Relaxed structures from a DFT study of F on S's site in free-standing monolayer MoS2 (2H) under 4% biaxial tension

They can include metastable forms and reference structures, such as a clean host or a free molecule. Learned potentials proposed many of the starting structures, and made any amorphous part.

A slab (FMo36S71, charge +1), relaxed in rev-vdW-DF2:
108
Lattice="19.7809 0 0 -9.8905 17.1308 0 0 0 19" pbc="T T F"
S 0 1.904 7.959
S 3.292 1.937 7.958
S 6.59 1.913 7.975
S 9.891 1.909 7.976
S 13.191 1.913 7.975
S 16.49 1.937 7.958
S -1.674 4.737 7.959
S 1.675 4.737 7.958
S 4.954 4.764 7.98
S 8.244 4.763 7.98
S 11.537 4.763 7.98
S 14.827 4.763 7.98
S -3.303 7.605 7.975
S 0 7.599 7.965
S 3.303 7.605 7.975
S 6.598 7.613 7.98
S 9.891 7.614 7.982
S 13.183 7.613 7.98
S -4.95 10.466 7.976
S -1.651 10.462 7.971
S 1.651 10.462 7.971
S 4.95 10.466 7.976
S 8.245 10.465 7.98
S 11.536 10.465 7.98
S -6.604 13.322 7.975
S -3.303 13.325 7.97
S 0 13.324 7.97
S 3.304 13.325 7.971
S 6.604 13.322 7.975
S 9.891 13.314 7.98
S -8.273 16.168 7.959
S -4.958 16.186 7.965
S -1.652 16.184 7.971
S 1.653 16.185 7.971
S 4.958 16.187 7.965
S 8.275 16.167 7.958
Mo 0 0.006 9.477
Mo 3.268 0.017 9.479
Mo 6.584 0.007 9.498
Mo 9.891 0.004 9.5
Mo 13.198 0.007 9.497
Mo 16.514 0.017 9.479
Mo -1.643 2.852 9.477
Mo 1.643 2.853 9.477
Mo 4.942 2.861 9.509
Mo 8.241 2.859 9.507
Mo 11.541 2.859 9.507
Mo 14.84 2.861 9.509
Mo 0 5.676 9.479
Mo 3.3 5.704 9.509
Mo 6.597 5.712 9.512
Mo 9.891 5.711 9.512
Mo 13.184 5.712 9.512
Mo 16.481 5.704 9.509
Mo -1.65 8.553 9.498
Mo 1.65 8.553 9.497
Mo 4.948 8.562 9.506
Mo 8.243 8.565 9.512
Mo 11.538 8.565 9.512
Mo 14.833 8.562 9.506
Mo -3.3 11.419 9.5
Mo 0 11.416 9.497
Mo 3.3 11.419 9.5
Mo 6.598 11.42 9.506
Mo 9.891 11.416 9.512
Mo 13.184 11.42 9.506
Mo -4.956 14.281 9.497
Mo -1.652 14.278 9.497
Mo 1.653 14.278 9.497
Mo 4.957 14.281 9.497
Mo 8.25 14.276 9.509
Mo 11.532 14.276 9.509
F -0.001 1.904 10.714
S 3.265 1.911 11.014
S 6.59 1.903 11.033
S 9.891 1.903 11.034
S 13.191 1.903 11.033
S 16.516 1.91 11.014
S -1.638 4.728 11.014
S 1.638 4.727 11.014
S 4.949 4.761 11.041
S 8.244 4.758 11.041
S 11.537 4.758 11.041
S 14.832 4.761 11.041
S -3.295 7.61 11.033
S 0 7.584 11.016
S 3.295 7.611 11.033
S 6.594 7.616 11.041
S 9.891 7.614 11.042
S 13.187 7.615 11.041
S -4.945 10.469 11.033
S -1.647 10.462 11.025
S 1.648 10.462 11.025
S 4.945 10.469 11.033
S 8.241 10.468 11.041
S 11.54 10.468 11.041
S -6.595 13.327 11.033
S -3.302 13.328 11.025
S 0 13.324 11.023
S 3.303 13.328 11.025
S 6.595 13.327 11.033
S 9.891 13.32 11.041
S -8.264 16.203 11.014
S -4.97 16.194 11.017
S -1.655 16.182 11.025
S 1.655 16.182 11.025
S 4.971 16.194 11.016
S 8.265 16.203 11.014

A slab (FMo36S71, net moment 1 μB), relaxed in rev-vdW-DF2:
108
Lattice="19.7809 0 0 -9.8905 17.1308 0 0 0 19" pbc="T T F"
S 16.422 1.892 7.93
S -1.669 4.818 7.93
S -0.021 1.915 8.04
S 3.293 1.924 7.996
S 6.594 1.906 7.994
S 9.884 1.903 7.991
S 13.165 1.9 7.979
S 1.67 4.713 8.015
S 4.944 4.76 8.012
S 8.236 4.762 8.001
S 11.527 4.762 7.99
S 14.817 4.769 7.977
S -3.305 7.635 7.979
S 0.008 7.606 7.995
S 3.299 7.596 8.014
S 6.591 7.613 8.01
S 9.884 7.618 8.002
S 13.178 7.623 7.99
S -4.948 10.475 7.991
S -1.644 10.469 7.991
S 1.655 10.463 8.001
S 4.95 10.466 8.01
S 8.241 10.471 8.01
S 11.533 10.472 8.001
S -6.596 13.322 7.994
S -3.295 13.323 7.988
S 0.006 13.321 7.993
S 3.305 13.321 8.001
S 6.609 13.331 8.014
S 9.889 13.324 8.013
S -8.262 16.171 7.996
S -4.944 16.178 7.984
S -1.646 16.178 7.988
S 1.65 16.175 7.991
S 4.956 16.176 7.996
S 8.291 16.183 8.015
Mo 18.031 2.914 9.39
Mo 0.036 0.003 9.545
Mo 3.296 0.001 9.509
Mo 6.596 -0.001 9.517
Mo 13.188 0.003 9.516
Mo 16.499 0.012 9.514
Mo 1.664 2.821 9.546
Mo 4.954 2.851 9.534
Mo 8.241 2.854 9.524
Mo 11.532 2.855 9.517
Mo 14.814 2.854 9.496
Mo -3.306 5.73 9.496
Mo -0.003 5.691 9.514
Mo 3.294 5.693 9.549
Mo 6.594 5.709 9.538
Mo 9.887 5.711 9.527
Mo 13.178 5.716 9.513
Mo -4.949 8.572 9.517
Mo -1.651 8.564 9.516
Mo 1.648 8.558 9.53
Mo 4.944 8.56 9.539
Mo 8.241 8.566 9.536
Mo 11.536 8.568 9.527
Mo -6.593 11.422 9.525
Mo -3.295 11.421 9.518
Mo 0.002 11.418 9.523
Mo 3.299 11.419 9.532
Mo 6.598 11.424 9.539
Mo 9.891 11.421 9.538
Mo -8.234 14.269 9.534
Mo -4.944 14.275 9.517
Mo -1.646 14.275 9.517
Mo 1.652 14.275 9.523
Mo 4.951 14.279 9.53
Mo 8.255 14.286 9.549
Mo 0 17.129 9.518
F 0.323 1.718 10.849
S 9.891 1.9 11.049
S 13.184 1.906 11.042
S 16.507 1.931 11.005
S -1.661 4.726 11.005
S 11.54 4.758 11.048
S 14.833 4.76 11.026
S -3.301 7.616 11.042
S -0.007 7.597 11.044
S 13.188 7.614 11.048
S -4.942 10.471 11.049
S -1.648 10.465 11.047
S -3.294 13.325 11.046
S 0.001 13.324 11.049
S -4.947 16.18 11.042
S -1.648 16.177 11.046
S 1.652 16.181 11.047
S 4.956 16.193 11.045
S 3.313 1.891 11.054
S 6.603 1.895 11.054
S 1.623 4.722 11.06
S 4.951 4.75 11.07
S 8.246 4.754 11.059
S 3.291 7.606 11.067
S 6.594 7.612 11.067
S 9.893 7.613 11.059
S 1.646 10.466 11.057
S 4.945 10.469 11.064
S 8.244 10.469 11.067
S 11.545 10.468 11.059
S -6.581 13.321 11.055
S 3.298 13.328 11.057
S 6.597 13.332 11.067
S 9.9 13.322 11.07
S -8.223 16.171 11.054
S 8.261 16.219 11.06
